{"formula": "a 5-layer stack of WS2 in AbA BcB CbC AcA CbC stacking", "case": "sites lettered from the bottom, anions in capitals", "xc": "rev-vdW-DF2 with spin-orbit coupling", "remark": "not checked against measurements", "zone-center VBM energy with the top-side vacuum level set to zero [eV]": -5.374, "layer-projected weight of the valence band maximum (VBM) on layer 1 from the bottom [%]": 6, "layer-projected weight of the valence band maximum (VBM) on layer 2 from the bottom [%]": 29, "layer-projected weight of the valence band maximum (VBM) on layer 3 from the bottom [%]": 39, "layer-projected weight of the valence band maximum (VBM) on layer 4 from the bottom [%]": 22, "layer-projected weight of the valence band maximum (VBM) on layer 5 from the bottom [%]": 5}
{"formula": "5-layer stack of MoS2 in AbA CaC BcB AbA BaB stacking", "case": "anion positions in capital letters, lowest atomic plane first", "xc": "DFT-LDA", "remark": "not checked against measurements", "valence band edge referenced to the upper vacuum level [eV]": -5.287, "conduction band minimum relative to the top vacuum level [eV]": -4.558}
{"formula": "an 8-layer stack of BN in Ab Bc Ca Ab Bc Ca Ab Bc stacking", "case": "sites lettered from the bottom, anions in capitals", "xc": "optB86b-vdW", "remark": "not checked against measurements", "valence band edge referenced to the upper vacuum level [eV]": -4.990, "conduction band minimum relative to the top vacuum level [eV]": -1.556}
{"formula": "WSe2 multilayer with 3 layers ordered AbA, CaC, AbA from bottom to top", "case": "anion positions in capital letters, lowest atomic plane first", "xc": "DFT-LDA", "remark": "not checked against measurements", "valence band edge referenced to the upper vacuum level [eV]": -5.157, "conduction band minimum relative to the top vacuum level [eV]": -4.050}
{"formula": "a stack of MoS2, WS2 and MoS2 (bottom to top) in AbA CaC AcA stacking", "case": "sites lettered from the bottom, anions in capitals, strained to a common lattice", "xc": "r2SCAN+rVV10", "remark": "not checked against measurements", "zone-center VBM energy with the top-side vacuum level set to zero [eV]": -5.476, "layer-projected weight of the valence band maximum (VBM) on layer 1 from the bottom [%]": 21, "layer-projected weight of the valence band maximum (VBM) on layer 2 from the bottom [%]": 63, "layer-projected weight of the valence band maximum (VBM) on layer 3 from the bottom [%]": 15, "EC(K) − E_vac,top [eV]": -4.387, "proportion of the conduction-band-edge state localised in layer 1 from the bottom [%]": 0.00}
{"formula": "antiparallel bilayer of MoSe2 in AbA BaB stacking", "case": "anion positions in capital letters, lowest atomic plane first", "xc": "DFT-LDA", "remark": "not checked against measurements", "valence band edge referenced to the upper vacuum level [eV]": -5.325, "conduction band minimum relative to the top vacuum level [eV]": -4.231}
{"formula": "a bilayer of α-In2Se3-type In2S3 (fourfold side down) on α-In2Se3-type In2S3 (fourfold side up) in AcBbA BcCaB stacking", "case": "sites lettered from the bottom, anions in capitals", "xc": "r2SCAN+rVV10", "remark": "not checked against measurements; a layer's own planes slip at some shifts, so it may keep its form only by symmetry", "valence band maximum at 0.25 of the way from Γ to M relative to the upper vacuum level [eV]": -7.390, "layer-projected weight of the valence band maximum (VBM) on layer 1 from the bottom [%]": 100, "layer-projected weight of the valence band maximum (VBM) on layer 2 from the bottom [%]": 0.00, "conduction band minimum at Γ relative to the top vacuum level [eV]": -6.005, "proportion of the conduction-band-edge state localised in layer 1 from the bottom [%]": 47, "proportion of the conduction-band-edge state localised in layer 2 from the bottom [%]": 53}
{"formula": "an antiparallel bilayer of ZrSe2 in AbC AcB stacking", "case": "under a vertical pressure of 2 GPa, sites lettered from the bottom, anions in capitals", "xc": "rev-vdW-DF2", "remark": "not checked against measurements", "valence band edge referenced to the upper vacuum level [eV]": -5.656, "conduction band minimum relative to the top vacuum level [eV]": -5.321}
{"formula": "3-layer stack of InSe in AbbA CaaC AbbA stacking", "case": "anion positions in capital letters, lowest atomic plane first", "xc": "HSE06 on r2SCAN+rVV10 geometries", "remark": "not checked against measurements", "valence band maximum at 0.13 of the way from Γ to M relative to the upper vacuum level [eV]": -6.002, "layer-projected weight of the valence band maximum (VBM) on layer 1 from the bottom [%]": 25, "layer-projected weight of the valence band maximum (VBM) on layer 2 from the bottom [%]": 49, "layer-projected weight of the valence band maximum (VBM) on layer 3 from the bottom [%]": 25, "conduction band minimum at Γ relative to the top vacuum level [eV]": -4.370, "proportion of the conduction-band-edge state localised in layer 1 from the bottom [%]": 30}
{"formula": "SnS-type GeSe monolayer", "case": "energy-minimized from a polar starting model", "xc": "PBEsol with spin-orbit coupling", "remark": "not checked against measurements", "valence band maximum relative to the vacuum above (at 0.80 of the way from Γ to X) [eV]": -4.308, "conduction-band minimum (CBM) located 0.85 of the way from Γ to Y, measured from the upper-surface vacuum level [eV]": -3.468}
{"formula": "WSSe on MoSe2 (bilayer, AbA CbC, S-W-Se bottom to top)", "case": "anion positions in capital letters, lowest plane first, strained to remove the lattice mismatch", "xc": "HSE06 on r2SCAN+rVV10 geometries", "remark": "not checked against measurements", "zone-center VBM energy with the top-side vacuum level set to zero [eV]": -4.951, "layer-projected weight of the valence band maximum (VBM) on layer 1 from the bottom [%]": 50, "layer-projected weight of the valence band maximum (VBM) on layer 2 from the bottom [%]": 50, "EC(K) − E_vac,top [eV]": -3.447, "proportion of the conduction-band-edge state localised in layer 1 from the bottom [%]": 0.00, "proportion of the conduction-band-edge state localised in layer 2 from the bottom [%]": 100}